| compound | space group | system | functional | ⁶⁹Ga nuclear quadrupole coupling eQV_zz/h [MHz] | net spin within the atom's Voronoi cell [electrons] |
|---|---|---|---|---|---|
| wurtzite GaN | P63mc, hexagonal | nearest-neighbor Ge(Ga)–Mn(Ga) pair, charge +1, spin 2, about C1 symmetry, nucleus: Ga with 4 N at 1.94 to 1.97 Å, 3.18 Å from the atom with the most spin | r2SCAN on HSE06 geometries | 8.22 | 0.012 |
| beta-Ga2O3 | C2/m, monoclinic | nearest-neighbor Li(Ga)–Ti(Ga) pair, charge 0, spin 1/2, on the Ga site with 4 O at a mean 1.84 Å and the Ga site with 6 O at a mean 2.00 Å, about C1 symmetry, nucleus: Ga with 4 O at 1.82 to 1.89 Å, 1.89 Å from the atom with the most spin | r2SCAN on HSE06 geometries | -21.9 | -0.007 |